Compound  Symmetry  Case  Method  Remark  Substitution energy [eV]
NaBa₂Ta₃O₉  P3̄m1, trigonal  S(O) center (4-fold site), 1-in-18 replacement  LDA  doubtful: it includes the strain energy of another functional's geometry  4.0
La₂SnI₂  R3̄m, rhombohedral  Sr(La) center, 1-in-14 replacement  vdW-DF-cx  doubtful: it includes the strain energy of another functional's geometry  0.2
Ta₂Ru  P3̄m1, trigonal  Au(Ru) center, 1-in-12 replacement  BEEF-vdW  -  1.9
SrPdF₄  I4/mcm, tetragonal  Pb(Sr) center, 1-in-4 replacement  PBEsol  -  4.8
CdSe  Pmmn  As substituting for Se (site 1 of 2), 1 in 12  r2SCAN  -  2.1
chalcopyrite MgSiAs2  I-42d  Ge substituting for Si, 1 in 16  LDA  doubtful: it includes the strain energy of another functional's geometry  0.2
NaBH₃  P1̄, triclinic  Li(Na) center, 1-in-12 replacement  HSE06  -  0.0
SrZnC₂N₄  P2₁/m, monoclinic  O(N) center (site 2 of 3), 1-in-16 replacement  SevenNet-l3i5 (machine-learned potential)  -  -1.9
Bi4STe5  P1  Se substituting for Te (site 5 of 5), 1 in 15  rVV10  -  -0.2
CaPd₂PAs  I4mm, tetragonal  Bi(As) center, 1-in-9 replacement  LDA  doubtful: it includes the strain energy of another functional's geometry  1.1
Mg2Au9Zn  P4/mmm  Ga substituting for Au (site 1 of 4), 1 in 18  PBEsol  doubtful  -0.1
WMo₃S₂Te₆  Pm, monoclinic  Nb(Mo) center (site 3 of 3), 1-in-6 replacement  MACE-MPA-0 (machine-learned potential)  doubtful: it includes the strain energy of another functional's geometry  -0.8
alpha-As2Te3  C2/m  Co substituting for As (6-fold site), 1 in 12  rev-vdW-DF2  -  -0.2
CaNi₄Ga₈  C2/m, monoclinic  Al(Ni) center, 1-in-8 replacement  PBEsol  -  1.0
Pd₃NiSe₄  P4₂/m, tetragonal  Bi(Pd) center (site 1 of 2), 1-in-12 replacement  PBEsol  -  0.7
GdH₂O₂Cl  P2₁/m, monoclinic  La(Gd) center, 1-in-4 replacement  PET-OMat-S (machine-learned potential)  -  -0.2
Sr2RuCo3Ge4  C222  Fe substituting for Co (site 2 of 3), 1 in 9  PET-OMat-S (machine-learned potential)  -  0.3
TiIr₂RhAl₄  R3̄m, rhombohedral  In(Al) center (8-fold site), 1-in-16 replacement  optB88-vdW  not the ground state; doubtful: it includes the strain energy of another functional's geometry  1.8
CaZnAsCl  -  Se substituting for Cl in a sheet, 1 in 8  LDA  doubtful: it includes the strain energy of another functional's geometry  2.7
InSiTe₃  P3̄1m, trigonal  Lu(In) center, 1-in-6 replacement  LDA  doubtful: it includes the strain energy of another functional's geometry  -2.4
Ca₅Ge₃O₁₁  P1̄, triclinic  Sn(Ge) center (site 2 of 3), 1-in-6 replacement  MACE-MPA-0 (machine-learned potential)  -  1.5
Mg5PdIn  P4/mmm  Ag substituting for In, 1 in 4  OFR2  doubtful: it includes the strain energy of another functional's geometry  0.3
Y₃TaO₇  P1̄, triclinic  N(O) center (site 1 of 7), 1-in-28 replacement  r2SCAN  -  5.3
ordered Mg₀.₅Zn₀.₅O  I4̄2d, tetragonal  Ga(Zn) center, (001)-oriented, in-plane biaxial strain of +0.75%, 1 of 8 sites doped  LDA  doubtful: it includes the strain energy of another functional's geometry  0.2